{"compound": "PtBr2", "space_group": "P21/c", "method": "PET-OMat-S (machine-learned potential)", "E_form [eV per atom]": -0.4, "experiment": "PtBr2 (phase not stated): formation enthalpy = -80 kJ/mol, or -0.276 eV/atom (298 K)"}
{"compound": "GeSc2STe3", "space_group": "R3m", "method": "rev-vdW-DF2", "density of electronic states g(E) within roughly 0.2 eV on either side of the Fermi level [states/eV per atom]": 0.266}
{"compound": "β-cristobalite SiO2", "space_group": "I-42d", "system": "(001)-plane biaxial strain: +1.6%", "method": "BEEF-vdW", "E_strain [meV per atom]": 0.650, "⟨σ∥⟩ (tension positive) [GPa]": 0.727}
{"compound": "TiNb2CN2", "space_group": "P3m1", "method": "PBEsol+DMFT", "largest paramagnetic-state d-shell local moment at long times [μB]": 0.174, "max. instantaneous d moment [μB]": 1.630, "quasiparticle mass enhancement factor m*/mb": 1.159}
{"compound": "AuZn5", "space_group": "P-62m", "system": "external pressure of 7.5 GPa", "method": "r2SCAN+SOC", "density of electronic states g(E) within roughly 0.2 eV on either side of the Fermi level [states/eV per atom]": 0.149}
{"compound": "ordered Hf0.5Ti0.5Se2", "space_group": "Pmn21", "method": "r²SCAN", "density ρ [g/cm3]": 5.898, "mean nearest-neighbour (NN) spacing [angstrom]": 2.481, "lattice parameter a [angstrom]": 5.191, "cell length b [angstrom]": 5.290, "c [angstrom]": 11.12, "average first-shell bond length around the Se site [angstrom]": 2.578}
{"compound": "ordered Sn0.25Si0.125Ge0.625", "space_group": "Cm", "system": "(001)-plane biaxial strain: +3%, cell clamped out of plane", "method": "r²SCAN", "remark": "without LO-TO splitting", "ω_max(Γ) [cm-1]": 351}
{"compound": "Zn2Ga2O5", "space_group": "R3m", "method": "r²SCAN", "lattice parameter a [angstrom]": 3.176, "c [angstrom]": 33.64, "density ρ [g/cm3]": 5.936, "mean nearest-neighbour (NN) spacing [angstrom]": 1.944}